{"formula": "gaseous (CF3)2CO", "case": "name: hexafluoroacetone", "xc": "ωB97M-V//ωB97X-D3(BJ)", "change in the cation's energy on relaxing from the neutral's geometry [eV]": -0.60, "change in the anion's energy on relaxing from the neutral's geometry [eV]": -0.79}
{"formula": "a-InGaZnO4 at a low density of 5.53 g/cm³", "case": "O atom (bonded to 1 In, 1 Ga and 1 Zn; 2.73 Å from the defect) at an O vacancy (charge +2; the missing O was bonded to 2 In, 1 Ga and 1 Zn; nearest metals Ga at 2.0 Å, Zn at 2.0 Å, In at 2.2 Å, In at 2.7 Å and In at 2.8 Å)", "xc": "r2SCAN", "remark": "not checked against measurements; a learned potential made the glass; without the cell's charged background, about 0.2 eV higher per unit of positive charge; with the core hole its sign may differ", "initial-state O 1s binding-energy shift (relative to its element's mean in the defect-free film) [eV]": 0.19, "initial-state O 1s binding-energy shift (relative to the same atom without the defect) [eV]": 0.16}